Calculated properties

[LDA] HfZrS2Te2, bismuth substitutional on tellurium (Bi_Te) (next to 2 Hf and 1 Zr) in a sheet, 25% Bi: calculated gap between filled and empty levels = 0.000 eV